First-principles data

Zn6S5O (Pm, no. 6) / SevenNet-0 (machine-learned potential) / lowest optical phonon frequency at Γ (imaginary shown as negative): 63.03 cm⁻¹
MgCd2ZnSe4 (magnesium cadmium zinc selenide) (P3m1, no. 156) / DFT (r2SCAN) / formation energy from the elements: -0.9 eV/atom
beta-Nb2C / DFT (r2SCAN) / formation energy from the elements: -0.6 eV/atom [experiment: Nb2C (phase not stated): formation enthalpy -190 kJ/mol (298 K)]
ZnPb4S2Te3 (R3m, no. 160) / DFT (r2SCAN) / electron band mass: 0.79 m_e
intermetallic Ta2NbAu (P4/mmm, no. 123) / DFT (r2SCAN) (remark: without LO-TO splitting) / highest optical phonon frequency at Γ: 232 cm⁻¹
intermetallic Rh6GaSn (Cmmm, no. 65) / MACE-MPA-0 (machine-learned potential) / formation energy from the elements: -0.3 eV/atom
CsAu2PSe4 (I222, no. 23), at 1.5 GPa / DFT (PBEsol) / theoretical minimum direct band gap: 0.745 eV
Sr2Cu2SiGe (P-6m2, no. 187) / DFT (r2SCAN) / lowest optical phonon frequency at Γ (imaginary shown as negative): 75.56 cm⁻¹